We ran r2SCAN molecular dynamics on one impact of a neutral 25 eV H atom on uncovered Mo(110) substrate (target at 0 K, bombarded at normal incidence, line of incidence 0.87 Å from Mo in the surface plane and 0.84 Å from Mo 2.1 Å beneath it, depth zero at the highest host atom, negative on the vacuum side) (remark: one trajectory, not a mean; leaves out the loss to the electrons, which may be larger) and found that its projectile's kinetic energy 0.1 fs into the simulation is 25.67 eV, its projectile's kinetic energy 1 fs into the simulation is 26.79 eV, its projectile's kinetic energy 1.9 fs into the simulation is 27.34 eV, its projectile's kinetic energy 2.8 fs into the simulation is 23.51 eV, its projectile's kinetic energy 3.8 fs into the simulation is 20.03 eV and its projectile's kinetic energy 4.7 fs into the simulation is 25.90 eV.

We ran r2SCAN ΔSCF on r2SCAN+rVV10 geometries on an O atom (bonded to C, and to 2 La of the surface) of intact adsorbed acetic acid on pristine (0001) facet of hexagonal-phase La2O3 (adsorbed at a surface density of 0.83 × 10¹⁴ per cm²) (remark: its lab check passed, but had no case like this; at best metastable, as a reacted form is lower; a little less sure, as it converged slowly) and found that its BE(O 1s) relative to E_vac of the surface prior to adsorption (single-line experimental calibration) is 534.89 eV.

We ran r2SCAN + one-dimensional multiphonon theory with HSE06 coupling on the complex formed by an interstitial H atom and substitutional Y on the Hf site in m-HfO2 (total spin moment of 0 μB in the 0 charge state and 1 μB in the -1 charge state) (remark: one charge is never the lowest (negative U); one charge would lose its carrier to a band; from an extrapolated curve; such values missed their lab check badly, and real capture can be far faster) and found that its electron capture cross section by direct multiphonon emission at 300 K for the defect in charge state 0 is 4.1e-18 cm².

We ran r2SCAN with semicore states on an In atom (bonded to 5 O at 2.07 to 2.39 Å) in amorphous In-Ga-Zn oxide (In:Ga:Zn = 1:2:1) (defect-free, quenched sample 6) (remark: such values missed their lab check, which had only other elements; a learned potential made the glass) and found that its ¹¹⁵In NMR quadrupolar coupling parameter C_Q is 174 MHz.

We ran PBEsol on HSE06 geometries on the complex formed by substitutional Nb on the Zr site and substitutional Ga on the Zr site in monoclinic ZrO2 in P2_1/c (charge +1, spin 1/2, about C1 symmetry, nucleus: Zr with 7 O at 2.04 to 2.31 Å, 2.31 Å from the atom with the most spin) (remark: a lower, rearranged state exists; the isotropic part is numerically unsure by about 3 MHz; the isotropic part lacks core polarization) and found that its ⁹¹Zr Fermi contact term A_iso is 7.58 MHz.

We ran r2SCAN+rVV10//rev-vdW-DF2 on adsorbed CH3N(CH2)CH2CH(CH3)O on θ-CuAl2(101) with mixed Al/Cu termination (remark: the same calculation in rev-vdW-DF2 missed its lab check; the surface itself rearranges) and found that its formation energy relative to CH4(g), NH3(g), H2O(g) and H2(g) is 3.64 eV.

We ran r2SCAN+rVV10 on the etch step (*O)SiF3 + HCl(g) → *OH + SiClF3(g) (HCl breaking the last Si-O back bond; once the site has reacted with 2 HF) on α-cristobalite SiO2(101) with 4.9 NH2 per 100 Å² (1.63 nm² slab model) (remark: the surface is metastable, as it has a lower form) and found that its slab HOMO energy vs. vacuum before the reaction step is -6.18 eV, its pre-reaction lowest unoccupied energy level of the slab with respect to vacuum is -0.70 eV and its Δμz per cell (TS − initial surface, z pointing out of the surface) is -0.37 e Å.

When an isolated Co adatom on Co-doped Cu(111) (25% substitution in the first layer) is calculated with RPBE (remark: not checked against measurements; the added element's arrangement is assumed), the adatom migration barrier for hopping in the most favorable direction is 0.561 eV and the surface exchange barrier is 1.150 eV.

We ran DFT-r2SCAN on the complex formed by substitutional Y on the Hf site and substitutional N on the O site in HfZrO4 in Pc (polar orthorhombic polymorph, (001) planes occupied alternately by hafnium and zirconium, defect of net charge 0 at the oxygen position 2.04 to 2.16 Å from 2 Zr and 2.13 Å from 1 Hf) (remark: such values missed their lab check) and found that its initial-state ΔEB(O 1s), defective minus perfect crystal, for a single atom 2.3 Å from the defect centre (lower signed value of 2 site types there) is -0.32 eV, its initial-state O 1s core-level binding energy shift relative to the pristine crystal for an atom 2.3 Å from the defect center (higher value of 2 inequivalent site types at that distance) is -0.08 eV, its O 1s initial-state CLS (binding-energy scale, perfect-crystal reference) of one atom at a distance of 2.4 Å from the defect centre is 1.93 eV, its O 1s initial-state CLS (binding-energy scale, perfect-crystal reference) of one atom at a distance of 2.5 Å from the defect centre is -0.34 eV, its O 1s initial-state CLS (binding-energy scale, perfect-crystal reference) of one atom at a distance of 2.6 Å from the defect centre is -0.25 eV and its O 1s initial-state CLS (binding-energy scale, perfect-crystal reference) of one atom at a distance of 2.7 Å from the defect centre is 0.26 eV.

We ran LAK with a full core hole on r2SCAN geometries on the O atom (of those within 4 Å) whose 1s level changes most at an O vacancy (charge 0) in amorphous InGaZnO4 of low density (5.24 g/cm³) (remark: such values missed their lab check; a learned potential made the glass; some sites aren't minima in HSE06; some sites include a lasting rearrangement of the glass) and found that its O K-edge absorption onset averaged over the 5 sites bonded to 1 In and 2 Ga (0.25 Mb threshold, 1 eV broadening, calibrated to the measured ZnO peak) is 531.85 eV, its 8-site average of the K-shell photoabsorption threshold Eth of O in a coordination environment of 1 In, 1 Ga and 1 Zn (0.25 Mb crossing, 1 eV smearing, calibrated to the experimental ZnO peak position) is 531.40 eV, its O K-edge NEXAFS centroid position (528 to 548 eV, broadened by 1 eV, energy axis calibrated on the experimental ZnO peak, mean of 33 absorbing sites) is 538.50 eV, its O K-edge absorption centroid (528–548 eV, 1 eV broadening, calibrated to the measured ZnO peak, minimum over 33 sites) is 538.03 eV, its max E_centroid across 33 sites for O K-edge XAS (528–548 eV, 1 eV broadening, calibrated on the measured ZnO peak) is 538.87 eV and its 1σ of the O K-edge XANES centroid (N = 33 sites) is 0.24 eV.

When the reaction Si2H6(g) → SiH3* + SiH3* (dissociative adsorption; SiH3 goes to the P atom and SiH3 to the In atom) at the two atoms of one dimer (bare In and bare P) on clean InP(001)-(2×4) with surface heterodimers (lateral cell area of 2.77 nm²) is calculated with RPBE//r2SCAN+rVV10 (remark: not checked against measurements), the reaction energy ΔE, separated reactants → product, at the most favorable site found is -0.58 eV.

We ran HSE06 ΔSCF on r2SCAN+rVV10 geometries on an F atom (bonded to C; one of 2 alike) of intact adsorbed CF2 on F/a-Al2O3 at 7.2 F atoms nm⁻² (adsorbed at a surface density of 0.90 × 10¹⁴ per cm²) (remark: its lab check passed, but had no case like this; one small patch, and a learned potential made the glass; the surface is metastable, as it has a lower form; at best metastable, as a reacted form is lower; less sure, as electrons probably drifted into a level that the hole pulls down) and found that its BE(F 1s) relative to E_vac of the surface prior to adsorption (single-line experimental calibration) is 696.50 eV.

We ran RPBE//r2SCAN+rVV10 on the etch step (*Ge)(*GeH)2Ge• + ClF3(g) → (*Ge)(*GeH)2GeF + ClF2(g) (the dangling bond taking F from ClF3) on Ge(110) surface with each topmost Ge atom bonded to one H atom (1.36 nm² slab model) (remark: not checked against measurements; a structure isn't fully relaxed; other bonds change too) and found that its reaction energy from separated reactants to separated products is -2.66 eV and its desorption energy of the gas-phase product is 1.53 eV.

We ran ωB97M-V/SMD//B3LYP-D4 on the second transition state in the aqueous cleavage of the Si-Si bond of SiH(SiH3)2-SiH3 (a cluster model of silicon) by OH⁻ (3 further explicit waters, etchant at 1 mol/L, associative path; at this point: Si-Si breaks) and found that its IAO atomic charge at the Si centre is 0.49 e and its charge of the departing Si atom in the intrinsic atomic orbital basis is -0.02 e.

When one Se atom on free-standing monolayer h-BN with a four-atom hole (one N and its three neighbours) (at its lowest-energy site) is calculated with HSE06-D3(BJ) on r2SCAN+rVV10 geometries (remark: bonds of the sheet break open), the total spin magnetic moment is 2 μB, the magnitude of the largest atomic moment opposing the main one, in its PAW sphere is 0.54 μB, the maximum atomic magnetic moment, absolute value integrated over the PAW sphere is 0.59 μB and the calculated Γ-point energy gap Eg in a supercell with 68 sheet atoms is 1.41 eV.

When the complex formed by substitutional C on the N site and substitutional C on the B site in h-BN (at the measured lattice, charge 0, C2v symmetry, local vibrational mode: the only one, shared by the defect's C and C) is calculated with DFT-PBEsol (remark: may lie within the host's longitudinal optical band), the vibrational frequency in the harmonic approximation is 1577 cm^-1.